Calculated properties

[r2SCAN molecular dynamics] Cl/Si(100)-(2×1) (two Cl per dimer, one on each atom), one impact of a neutral 25 eV Kr atom, incident along the normal, aimed at a point 0.1 Å from the highest Si atom, on a line that passes 0.75 Å from Cl 1.9 Å above the top and 0.10 Å from Si at the top, slab at 0 K (remark: not checked against measurements; one trajectory, not a mean): number of unrestored bonds in the slab between the remaining atoms, after relaxing = 2, number of new slab bonds among the atoms that stay, after relaxing = 2
[r2SCAN molecular dynamics] reconstructed F-terminated amorphous SiO2, one impact of a neutral 50 eV Ar atom, incident along the normal, aimed at a point 0.1 Å from the highest Si atom, on a line that passes 0.89 Å from F 0.8 Å above the top and 0.10 Å from Si 0.4 Å below the top, slab at 0 K (remark: not checked against measurements; one trajectory, not a mean; a learned potential made the glass): number of unrestored bonds in the slab between the remaining atoms, after relaxing = 1, number of new slab bonds among the atoms that stay, after relaxing = 2